Simulation summary

Task: estimate the HSE06 hybrid DFT result for neutral C in an interstitial position in hexagonal Hf$_5$Ge$_3$N (P6$_3$/mcm, no. 193) (simulation box of 36 atoms).
Answer: electronic density of states near the Fermi level (within about 0.4 eV) 0.291 states/eV per atom

Task: estimate the HISS result for a neutral Si-site vacancy in monoclinic ordered Sn$_{0.25}$Ge$_{0.625}$Si$_{0.125}$ (Cm, no. 8) (simulation box of 32 atoms).
Answer: electronic density of states near the Fermi level (within about 0.4 eV) 0.140 states/eV per atom

Task: estimate the TM result for a Si dopant on a Ge site in cubic Sc$_4$Ge$_3$ (I$\bar{4}$3d, no. 220) (1 of 12 replaced) (remark: doubtful: the average over energy may be far from the value at the Fermi level itself, and can even change the other way).
Answer: electronic density of states near the Fermi level (within about 0.4 eV) 0.507 states/eV per atom

Task: estimate the rVV10 result for a neutral Pd-on-Se antisite (site 3 of 3) in Ta2PdSe6 (C2/m) (27-atom cell).
Answer: electronic density of states near the Fermi level (within about 0.4 eV) 0.248 states/eV per atom

Task: estimate the r2SCAN+SOC result for a Ga dopant on a Sn site in cubic SnCu$_4$Au (F$\bar{4}$3m, no. 216) (1 of 4 replaced).
Answer: electronic density of states near the Fermi level (within about 0.4 eV) 0.356 states/eV per atom

Task: estimate the optB88-vdW result for monoclinic VTa$_4$HfC$_4$ (P2/m, no. 10).
Answer: electronic density of states near the Fermi level (within about 0.4 eV) 0.341 states/eV per atom

Task: estimate the DFT (PBEsol) result for rhombohedral AgNiCo$_3$Nb (R3m, no. 160).
Answer: electronic density of states near the Fermi level (within about 0.4 eV) 1.115 states/eV per atom, DOS spin polarization near E$_F$ -39.86 %, maximum spin magnetic moment on a single atom 0.841 Bohr magnetons, MAE per atom (> 0 for easy axis) -0.041 meV atom⁻¹, magnetocrystalline anisotropy energy density (positive for an easy axis) -0.539 MJ/m³ and μ$_{orb}$ of the most magnetic element 0.045 Bohr magnetons

Task: estimate the TASK result for a Li dopant on a Ge site in hexagonal Ti$_5$Ge$_3$ (P6$_3$/mcm, no. 193) (with 8.33% lithium).
Answer: electronic density of states near the Fermi level (within about 0.4 eV) 0.631 states/eV per atom

Task: estimate the r2SCAN+D3(BJ) result for a neutral La-site vacancy in rhombohedral YLaP$_2$ (R$\bar{3}$m, no. 166) (simulation box of 28 atoms).
Answer: electronic density of states near the Fermi level (within about 0.4 eV) 0.420 states/eV per atom

Task: estimate the r2SCAN meta-GGA result for Sn3Ge7Si2 (C2).
Answer: electronic density of states near the Fermi level (within about 0.4 eV) 0.046 states/eV per atom

Task: estimate the rev-vdW-DF2 result for an Al dopant on a Sn site (14-fold site) in tetragonal Sn$_3$Nb$_4$ (I4/mmm, no. 139) (1 of 15 replaced).
Answer: electronic density of states near the Fermi level (within about 0.4 eV) 0.582 states/eV per atom

Task: estimate the DFT (PBEsol) result for monoclinic NiCoHf$_2$Ge$_4$ (Pm, no. 6).
Answer: electronic density of states near the Fermi level (within about 0.4 eV) 0.438 states/eV per atom

Q: What does DFT-LDA give for a neutral Si-site vacancy (site 1 of 7) in triclinic ordered Ge$_{1.25}$Si$_{1.75}$C (P1, no. 1) (simulation box of 32 atoms)?
A: The electronic density of states near the Fermi level (within about 0.4 eV) is 0.155 states/eV per atom.

Q: What does DFT (PBEsol) give for a neutral Al-on-Hf antisite in HfIr4Al3 (P4/mmm) (32-atom cell)?
A: The electronic density of states near the Fermi level (within about 0.4 eV) is 0.264 states/eV per atom.

Q: What does r2SCAN+SOC give for a neutral In vacancy in Hf4InGa (P4/mcc) (24-atom cell)?
A: The electronic density of states near the Fermi level (within about 0.4 eV) is 0.885 states/eV per atom.

Task: estimate the r2SCAN meta-GGA result for rhombohedral TaHf$_2$VC$_4$ (R$\bar{3}$m, no. 166).
Answer: electronic density of states near the Fermi level (within about 0.4 eV) 0.319 states/eV per atom

Q: What does DFT (PBEsol) give for neutral antisite Zn on the Rh sublattice (6-fold site) in tetragonal Zn$_2$Rh$_2$Sr (I4/mmm, no. 139) (simulation box of 30 atoms)?
A: The electronic density of states near the Fermi level (within about 0.4 eV) is 0.578 states/eV per atom.

Q: What does r2SCAN meta-GGA give for Ti substituting for Y in YFeAl4 (Pmma) (1 in 4)?
A: The electronic density of states near the Fermi level (within about 0.4 eV) is 0.434 states/eV per atom.

Q: What does rev-vdW-DF2 give for a Pd dopant on a Ga site in hexagonal gallium telluride (1 of 16 replaced)?
A: The electronic density of states near the Fermi level (within about 0.4 eV) is 0.169 states/eV per atom.

Q: What does DFT (PBEsol) give for neutral H in an interstitial position in monoclinic Au$_3$Pt (C2/m, no. 12) (simulation box of 32 atoms)?
A: The electronic density of states near the Fermi level (within about 0.4 eV) is 0.293 states/eV per atom.

Q: What does SOGGA give for Ga substituting for Al in Y3AlC3 (Pmma) (1 in 4)?
A: The electronic density of states near the Fermi level (within about 0.4 eV) is 0.317 states/eV per atom.

Q: What does r2SCAN+rVV10 give for tetragonal FeSb$_2$O$_6$ (P4$_2$/mnm, no. 136)?
A: The electronic density of states near the Fermi level (within about 0.4 eV) is 0.147 states/eV per atom, the DOS spin polarization near E$_F$ is -81.86 % and the maximum spin magnetic moment on a single atom is 3.668 Bohr magnetons.

Q: What does mBEEF give for a Bi dopant on a Ge site (5-fold site) in tetragonal PtBaGe$_3$ (I4mm, no. 107) (1 of 15 replaced)?
A: The electronic density of states near the Fermi level (within about 0.4 eV) is 0.328 states/eV per atom.

Task: estimate the DFT (PBEsol) result for tetragonal zirconium monosulfide (P4/nmm, no. 129).
Answer: electronic density of states near the Fermi level (within about 0.4 eV) 0.598 states/eV per atom